First-principles data

compound & space group & theory & V/N [Å³/atom] \\
\hline
monoclinic HfSn$_2$Se$_6$ & C2/m & r²SCAN+D3(BJ) & 26.2 \\